First-principles data

HSE06 hybrid DFT gives the (10-10) surface plane of trigonal MgCd2Se3 [P-3m1] (13.7-Å-thick slab) a mean nearest-neighbour (NN) spacing of 2.614 Å, a z_max − z_min of the slab's atomic positions of 13.89 Å and a minimum interatomic distance of 2.479 Å.
PBEsol+DMFT predicts that FeAg3F7 [Cmmm] (remark: not the ground state) has a largest persistent d-electron local moment in the paramagnet of 4.817 μ_B and a largest instantaneous d-shell moment m_inst of 4.835 μ_B.
r2SCAN meta-GGA predicts that a neutral Sc vacancy in ScHf2Ga9 [P4/mmm] (48-atom cell) has a mean outward relaxation of the nearest neighbours around the defect of -0.119 Å and a maximum host-atom displacement Δr_max of 0.124 Å.
r2SCAN+SOC gives MgLa2Ga2 [P4/mbm] a N(E) within ~0.4 eV of E_F of 1.005 states/eV per atom.
DFT (PBEsol) gives the (001) surface of BaAuGa2 [Cmcm] (7.2 Å film) a N(E) within ~0.2 eV of E_F of 0.523 states/eV per atom.
HSE06 hybrid DFT predicts that monoclinic La3Ni4Si2 [C2/m] has a N(E) within ~0.2 eV of E_F of 0.593 states/eV per atom.
DFT (PBEsol) gives the (010) surface plane of orthorhombic TmSeO3Cl [Pnma] (6.9-Å-thick slab) a γ_surf of 0.37 J m⁻².
SevenNet-l3i5 (machine-learned potential) gives BaSr3O8 [Fmmm] a bulk modulus B_0 of 62 GPa.
DFT (PBEsol) gives a (110)-oriented film of W2PtPd3 (thickness ≈ 9 Å, indices referred to the ordered cell) a work function of 5.21 eV.
PET-OMat-S (machine-learned potential) predicts that Sb substituting for S (next to 6 Mg) in MgPbSSe [P-6m2] (1 in 8) has an energy of substitution of 2.79 eV.
DFT (PBEsol) gives the (110) surface plane of tetragonal NbWMo [I4mm] (11.2-Å-thick slab) a calculated energy gap of 0.00 eV.
AM05 predicts that O substituting for N (site 4 of 5) in TaNb4N5 [Cm] (20% O) has a N(E) within ~0.4 eV of E_F of 0.326 states/eV per atom.
DFT (PBEsol) predicts that the (10-10) surface plane of hexagonal Ti2Si [P63/mmc] (3.8-Å-thick slab) has a work function of 4.00 eV.
PET-MAD-S 1.6+D3(BJ) (machine-learned potential) predicts that tetragonal ordered CdSe0.5S0.5 [P-4m2] has a formation energy referenced to the F-43m phases of CdS and CdSe of 4.257 meV/atom.
DFT (PBEsol) predicts that the Nb_{In} defect in thortveitite-type In2Ge2O7 [C2/m] (site fraction 1/6) (remark: doubtful) has an energy of substitution of -1.40 eV.
DFT (PBEsol) gives orthorhombic Mg2Cd3SeSTe3 [C2221] a m_e* of 0.13 m0.
HISS gives the (100) surface plane of orthorhombic La2TaN3O [Immm] (5.9-Å-thick slab) a calculated lowest direct band-gap energy E_dir of 1.710 eV.
r2SCAN meta-GGA predicts that tetragonal Pt5SnSb [P4/mmm] has a length of lattice vector a of 4.010 Å and a cell length c of 7.659 Å.
HSE06 hybrid DFT gives the Ge_{i}[0] defect in trigonal RbGeO6I [P312] (cell size N_atoms = 27) a maximum host-atom displacement Δr_max of 2.287 Å.
r2SCAN meta-GGA predicts that Na substituting for Ni in L12 PtNi3 [Pm-3m] (1 in 24) has a length of lattice vector a of 3.642 Å, an average nearest-neighbor distance at the 12-coordinate dopant site of 2.645 Å and an atomic volume change ΔΩ/Ω_0 of 1.588 %.
r2SCAN+rVV10 predicts that the Hf_{Mg}[0] defect (site 1 of 3) in triclinic Mg5HfAu6 [P-1] (24-atom supercell, referenced to the pure elements) (remark: doubtful: it includes the strain energy of another functional's geometry) has an E_form of 0.46 eV.
vdW-DF3-opt1 gives the (11-20) surface plane of trigonal Pd2AuTe6 [P-31m] (14.2-Å-thick slab) (remark: doubtful: it includes the strain energy of another functional's geometry) a γ_surf of 0.59 J m⁻².
HISS+SOC predicts that the (100) surface plane of tetragonal LaNiGa3 [I-4m2] (8.4-Å-thick slab) (remark: doubtful: it includes the strain energy of another functional's geometry) has a γ_surf of 1.15 J m⁻².
HISS predicts that tetragonal Zr4NiZn3 [P4/mmm] has a N(E) within ~0.2 eV of E_F of 0.657 states/eV per atom.